First-principles data

## aminated monoclinic HfO2(001), with 3.8 bridging NH2 and 3.8 bridging OH per nm², B atom (bonded to 3 F, and to O of the surface) of intact adsorbed BF3, coverage 0.95 per nm²
PBEsol ΔSCF on r2SCAN+rVV10 geometries results
remark: not checked against measurements; the surface is metastable, as it has a lower form
core-level B 1s binding-energy shift (relative to B bonded to 3 F in gaseous BF3): -4.34 eV

## h-BN (space group P63/mmc), Al on B's site next to N on B's site, at the measured lattice, charge +2, atom: B with 3 N at 1.41 to 1.51 Å, 2.5 Å from the defect
HSE06 ΔSCF on r2SCAN geometries results
remark: such values missed their lab check, which had only other elements
core-level B 1s binding-energy shift (relative to the perfect crystal): 2.58 eV